Simulation summary

K2VAs2 [Ibam, orthorhombic] by r2SCAN+rVV10 → mean phonon frequency ⟨ω⟩ for K atoms 110 cm-1, mean phonon frequency ⟨ω⟩ for V atoms 244 cm-1, mean phonon frequency ⟨ω⟩ for As atoms 134 cm-1
Mg2GaSbO6 [R3, rhombohedral] by r²SCAN → mean phonon frequency ⟨ω⟩ for Mg atoms 342 cm-1, mean phonon frequency ⟨ω⟩ for Ga atoms 222 cm-1, mean phonon frequency ⟨ω⟩ for Sb atoms 246 cm-1, mean phonon frequency ⟨ω⟩ for O atoms 473 cm-1